Computed values

Co_n (n = 2) on an α-cristobalite SiO2(101) slab carrying 4.9 surface NH2 groups/nm² (prior to any reaction with the substrate) was studied in HSE06+D3(BJ)//r²SCAN+rVV10 (remark: the same calculation in r2SCAN+rVV10 missed its lab check; may include a change of the surface itself; rests on an intact structure that is metastable against reacting with the surface; the surface is metastable, as it has a lower form), where its energy of the heaped or upright form less the flat-lying form equals 0.11 eV.

Within HSE06, an O vacancy with added NH near the interface of SiO2 on the polar faces of 4H-SiC (0.7 Å from interface 2 on the amorphous SiO2 side, C-face (000-1) 4H-SiC/SiO2 interface) (remark: one site in one model; its rebonding leaves an atom further out short of a bond) is found to have a net spin moment (charge state -2) of 0.00 μB.

HI adsorbed on Ir(111) precovered with 7.8 Cl per nm² (1.03 nm² cell) was studied in RPBE//rev-vdW-DF2 (remark: the same calculation in rev-vdW-DF2 missed its lab check on clean surfaces; the layer rearranges into a higher form than its reference, and a lower one may exist; the search may have missed a lower arrangement of the layer), where its adsorption energy (negative if bound) equals 0.60 eV.

Within r²SCAN+rVV10//rev-vdW-DF2, the loss of one H atom from adsorbed Hf(NH)I3 to the Hf/N-terminated HfN(100) surface, leaving HfNI3* and H* (remark: the same calculation in rev-vdW-DF2 missed its lab check) is found to have an activation barrier from the adsorbed reactant of 1.79 eV.

Within HSE06 ΔSCF, a Ga atom (bonded to 2 O at 1.78 to 1.95 Å and 2 N at 1.92 to 1.93 Å; 2.0 Å from the defect's centre; 0.7 Å into the GaN from the interface at the Ga face (0001) of GaN) at an N vacancy (charge -1; 1.3 Å into the GaN from the interface at the Ga face (0001) of GaN) in a stack of SiO2/GaN structure with polar interfaces (remark: atoms' shifts narrowly missed their lab check; one small model of the interface; atoms move off their sites) is found to have a core-level Ga 2p binding-energy shift (relative to the mean line inside the GaN without the defect) of -0.46 eV.

Within DD-PBE0 on HSE06 geometries, Au on Ga's site in wurtzite GaN [P63mc] (charge 0, spin 1, about Cs symmetry, nucleus: Ga with 4 N at 1.94 to 1.95 Å, 3.23 Å from the atom with the most spin) (remark: the ground state is unsure; the isotropic part lacks core polarization) is found to have an isotropic ⁶⁹Ga hyperfine coupling a of -23.0 MHz and an axial ⁶⁹Ga hyperfine coupling b (A∥ = a + 2b) of 1.11 MHz.

The reaction Hf-O + NH3 → Hf-NH2 + H-O of one molecule with one Hf-O bond in amorphous HfAl2O5 (at one 2.07 Å bond picked as typical, with the attacked Hf bonded to 7 O, and the leaving O to 1 Al and 2 Hf at angles of 109° and 114° to the bond, before the molecule comes) was studied in r²SCAN+rVV10 (remark: a learned potential made the glass), where its Bader charge of the attacked Hf equals 2.65 e and its Bader charge of the leaving O equals -1.41 e.

gaseous SiH3SiH (name: silylsilylene) was studied in binary-encounter-Bethe (BEB) theory on Hartree-Fock orbitals with an ωB97M-V threshold (remark: this method missed its lab check), where its peak total electron-impact ionization cross section equals 9.05 Å².

Within r²SCAN, an O atom (bonded to 1 In and 2 Ga; 3.94 Å from the defect) at interstitial H (charge -1; as H on metal; nearest metals Ga at 1.5 Å, Ga at 1.7 Å, Ga at 2.9 Å, In at 3.0 Å and In at 3.3 Å) in amorphous In-Ga oxide (In:Ga = 1:1) (remark: such values missed their lab check; a learned potential made the glass; usually not the lowest form at this charge; the sign means little, as η is near 1) is found to have a quadrupole coupling C_Q of ¹⁷O of -5.32 MHz and a field-gradient asymmetry η of 0.94.

Substitutional As on the O site in monoclinic ZrO2 (O site with 4 Zr ligands, mean bond length 2.21 Å, net spin moment 0 μB when the charge is +5 and 1 μB when it is +4, metastable geometry at charge +5) was studied in HISS (remark: it has rearranged away from the named sites; one charge is never the lowest (negative U); an unsure charge correction; the carrier changes its orbital on the way; one vibration describes it poorly; the host also self-traps holes; such barriers missed their lab check, and real ones can be far lower), where its classical capture barrier from the configuration-coordinate curves (hole capture at charge +4) equals 0.11 eV and its Marcus capture barrier (hole capture at charge +4) equals 0.00 eV.

The band of the La-O stretch of O bonded to Hf and two La (mixed with the Hf-Cl stretch of Cl bonded to Hf; one mode per cell) at the reacting site after the step HfCl4 → HfCl3* + Cl* on bare hexagonal La2O3(0001) (A_cell = 1.2 nm²) was studied in PBEsol (remark: other bonds also changed, which the equation doesn't show; the product may have lower forms), where its mean length of the stretching bonds equals 2.532 Å.

Within r²SCAN+rVV10, non-centrosymmetric orthorhombic Pca21 Hf0.5Zr0.5O2 co-substituted with N on 3.12% of the anion positions and F on 3.12% of the anion positions (unstressed, disorder represented by a single Hf16Zr16O60N2F2 quasirandom cell) is found to have a mean static permittivity (at fixed strain) of 22.5, a static permittivity along the long axis a (at fixed strain) of 19.9, a static permittivity along b (at fixed strain) of 23.6 and a static permittivity along the polar axis c (at fixed strain) of 24.0.

Within HSE06, substitutional Cr on the Si site in 3C-SiC (3C polytype, charge 0, spin 1, about Td symmetry, nucleus: Si with 4 C at 1.88 to 1.89 Å, 3.09 Å from the atom with the most spin, mean of 12 alike) (remark: the isotropic part lacks core polarization) is found to have a principal ²⁹Si hyperfine value (smallest in size) of -13.1 MHz, a principal ²⁹Si hyperfine value (middle in size) of -13.3 MHz and a principal ²⁹Si hyperfine value (largest in size) of -16.4 MHz.

Within HSE06, substitutional Nb on the Al site in alpha-Al2O3 [R-3c] (charge -1, spin 3/2, about C3 symmetry, nucleus: Al with 6 O at 1.79 to 2.01 Å, 3.24 Å from the atom with the most spin, mean of 3 alike) (remark: the isotropic part lacks core polarization) is found to have an isotropic ²⁷Al hyperfine coupling a of 4.53 MHz and an axial ²⁷Al hyperfine coupling b (A∥ = a + 2b) of 0.50 MHz.

The reaction Si-N + H2 → Si-H + H-N of one molecule with one Si-N bond in Hf2Si2O5N2 (amorphous) (cleavage of one typical 1.69 Å bond between the attacked Si (bonded to 2 O, 2 N) and N (bonded to 3 Si, at 120° and 151° to the cleaved bond)) was studied in transition-state theory on r²SCAN+rVV10 (remark: not checked against measurements; a learned potential made the glass; other bonds change too; may be several orders of magnitude too high; the search is unsure in glasses with a metal; the attacked bond doesn't fully break; no tunnelling or back reaction), where its log10 of the rate constant in s⁻¹ (once the molecule is beside the bond, 25 °C) equals -38.3 and its log10 of the rate per bond in s⁻¹ (in equilibrium with the gas at 1 bar, 25 °C) equals -39.4.

the gas-phase dissociative electron attachment e⁻ + ZrH(vinyl)3 → ZrH(vinyl)2⁻ (rearranged) + C2H3 was studied in CCSD(T)//ωB97X-D3(BJ) (remark: not checked against measurements; a ground state's spin is unsure), where its thermochemical threshold energy at 0 K equals 2.73 eV.

Within DD-PBE0 on HSE06 geometries, substitutional Cu on the Ge site in rutile GeO2 [P42/mnm] (charge 0, spin 3/2, about Cs symmetry, nucleus: Ge with 6 O at 1.82 to 1.97 Å, 2.95 Å from the atom with the most spin) (remark: the isotropic part lacks core polarization) is found to have an isotropic ⁷³Ge hyperfine coupling a of 4.22 MHz and an axial ⁷³Ge hyperfine coupling b (A∥ = a + 2b) of -0.11 MHz.

Within r²SCAN, an O atom (bonded to 3 In and 1 Zn; 2.98 Å from the defect) at an O vacancy with one H 2.9 Å away (charge -1; as H on metal; the missing O was bonded to 3 In; the metals nearest to the vacant site are In at 1.9 Å, In at 1.9 Å, In at 2.0 Å, Zn at 2.9 Å and Ga at 3.5 Å) in amorphous InGaZnO4 quenched at 3 K/ps (remark: not checked against measurements; a learned potential made the glass; metals trap two of the electrons, and in HSE06 such forms are almost never as stable as charge +1; includes a lasting rearrangement of the glass; without the cell's charged background, about 0.2 eV higher per unit of positive charge; with the core hole its sign may differ) is found to have an initial-state O 1s binding-energy shift (relative to its element's mean in the defect-free film) of 0.29 eV and an initial-state O 1s binding-energy shift (relative to the same atom without the defect) of -0.26 eV.

gaseous WF2Cl4 (name: tetrachlorodifluorotungsten) was studied in binary-encounter-Bethe (BEB) theory on G0W0 levels//ωB97X-D3(BJ) (remark: not checked against measurements), where its total electron-impact ionization cross section at 12 eV equals 0.0620 Å², its total electron-impact ionization cross section at 15 eV equals 1.96 Å², its total electron-impact ionization cross section at 20 eV equals 6.41 Å², its total electron-impact ionization cross section at 30 eV equals 12.8 Å², its total electron-impact ionization cross section at 50 eV equals 18.3 Å² and its total electron-impact ionization cross section at 70 eV equals 19.6 Å².

gaseous LaS (name: lanthanum monosulfide) was studied in binary-encounter-Bethe (BEB) theory on G0W0 levels//ωB97X-D3(BJ) (remark: not checked against measurements), where its peak total electron-impact ionization cross section equals 13.4 Å² and its electron energy at the peak of the ionization cross section equals 46 eV.

Within r²SCAN, Zn2SnO4 (P4122) with In on 12.5% of the Zn sites (3.1×10²¹ cm⁻³) (periodic array of neutral dopants, site beside 4 O, at the undoped r2SCAN lattice, site symmetry 2) (remark: the same calculation in HSE06 missed its lab check; another form is close in energy, and other methods may prefer it) is found to have a change from spin-orbit coupling in the optical effective mass (undoped host with as many electrons in rigid bands) of 0.0 %.

A surface W atom (bonded to 2 O and 10 W, and to O and Ru of the adsorbate; 1.0 Å below the adsorbate-free surface's top heavy atom; W-O 1.98 to 2.17 Å, W-W 2.76 to 3.37 Å, W-adsorbate O 2.13 Å, W-adsorbate Ru 2.59 Å) beside reacted RuO4 (split into O2Ru (on W) and 2 × O (on W)) on W(110) surface with a 1/2 ML (2×1) oxygen overlayer in threefold sites (at a coverage of 0.88/nm²) was studied in PBEsol ΔSCF on r²SCAN+rVV10 geometries (remark: its lab check passed, but had no case like this; other products may be lower), where its core-level W 4f7/2 binding energy (from the Fermi level, calibrated to one measured line) equals 32.02 eV and its core-level W 4f7/2 binding-energy shift (relative to the substrate's own line) equals 0.63 eV.

the gas-phase oxidative addition of N2H4 to Pt(CH3)2(CO) to form Pt(CH3)2(NH2)2(CO) was studied in transition-state theory with Eckart tunneling on PW6B95-D3(BJ)//ωB97X-D3(BJ) (remark: the same calculation in ωB97M-V missed its lab check on rates; spin-contaminated; may be far slower at low pressure), where its log10 of the rate constant in cm³ molecule⁻¹ s⁻¹ (100 °C, high-pressure limit) equals -34.5, its log10 of the rate constant in cm³ molecule⁻¹ s⁻¹ (200 °C, high-pressure limit) equals -30.3, its log10 of the rate constant in cm³ molecule⁻¹ s⁻¹ (300 °C, high-pressure limit) equals -27.5 and its log10 of the rate constant in cm³ molecule⁻¹ s⁻¹ (400 °C, high-pressure limit) equals -25.5.

Within r²SCAN, vacancy-assisted Bi migration in TaN [P-6m2] (substitutional on the Ta site, paired with a Ta vacancy, chemical potentials limited by the elemental phases or spontaneous vacancy formation, competing compounds neglected) (remark: this method missed its lab check; a structure wasn't relaxed in its final electronic state; diffusion in real samples may be far faster) is found to have an activation energy of diffusion with equilibrium vacancies (Ta-rich) of 6.70 eV and an activation energy of diffusion with equilibrium vacancies (N-rich) of 4.04 eV.

Within RPBE//rev-vdW-DF2, the splitting of surface-bound HCOOH into surface-bound COOH and H on the rhodium (211) surface already carrying 1.7 ethylcyclopentadienyl ligands per square nanometer (lateral cell area: 1.78 nm²) (remark: the clean surface's cell may differ in width) is found to have an energy of the transition state less that on the clean surface, both relative to the gas of 0.08 eV.

An In atom (bonded to 5 O at 2.07 to 2.24 Å) in amorphous In-Zn oxide (In:Zn = 5:1) (defect-free, quenched sample 4) was studied in LAK on r²SCAN geometries (remark: such values missed their lab check, which had only other elements; a learned potential made the glass), where its quadrupole coupling C_Q of ¹¹⁵In equals -207 MHz.

an O vacancy near the a-HfO2/monolayer-WS2 interface (in a-HfO2, 5.1 Å from interface 2, site bonded to 3 Hf, E_F at the monolayer WS2 VBM, referenced to molecular O2) was studied in HISS (remark: one site in one model; not checked against measurements), where its formation energy (charge +1) equals 4.50 eV and its formation energy (charge 0) equals 7.02 eV.

Within DD-r²SCAN + one-dimensional multiphonon theory with HSE06 coupling, Os on In's site in zinc-blende InP [F-43m] (net spin 0 μB at charge +1 and 1 μB at charge 0) (remark: from an extrapolated curve; other routes probably dominate; such values missed their lab check badly, and real capture can be far faster) is found to have a direct multiphonon capture cross-section at 300 K (electron capture at charge +1) of 2.3e-17 cm².

Within HSE06, substitutional N on the Si site near the Si(001) surface covered with HfO2 (distance from interface 1 1.8 Å, within Si, upper (001) face adjoining HfO2) (remark: one site in one model; one charge is only metastable; includes a wider rearrangement of the stack; this method missed its lab check) is found to have a transition level above valence band of Si (+1/-1) of -0.37 eV, a transition level above valence band of Si (0/-1) of -0.91 eV and a transition level above valence band of Si (-1/-3) of 1.83 eV.

Within BEEF-vdW on rev-vdW-DF2 geometries, an ordered monolayer of the alkyne C12H5F17 (R-C≡CH → RCC* + ½ H2, R = 1H,1H,2H,2H-perfluorodecyl) on unmodified aluminum (111) (1-molecule cell, 3.63 molecules/nm²) (remark: not checked against measurements) is found to have a work function of the uncoated surface of 4.28 eV.

an O vacancy near the interface of HfO2/SiO2 on Si(001) (model 2) (3.7 Å into the amorphous HfO2 from interface 3, the second interface of SiO2 with HfO2, at a site bonded to 3 Hf) was studied in HSE06 (remark: one site in one model; this method missed its lab check), where its isotropic Hf-177 hyperfine coupling of the atom with the most spin (charge state +1) equals 109.1 MHz.

Within r²SCAN on HSE06 geometries, a complex of substitutional Sc on the Hf site and substitutional Si on the Hf site in ordered Hf0.5Zr0.5O2 [Pc] (polar orthorhombic phase, Hf and Zr in alternate (001) planes, charge 0, spin 1/2, about C1 symmetry, nucleus: O with 1 Si at 1.76 Å, 1 Zr at 2.50 Å and 1 Sc at 2.80 Å, with the most spin) (remark: a lower, rearranged state exists; in a test radical the isotropic part was over 25% off the all-electron value) is found to have an isotropic ¹⁷O hyperfine coupling a of -90.5 MHz and an axial ¹⁷O hyperfine coupling b (A∥ = a + 2b) of -108 MHz.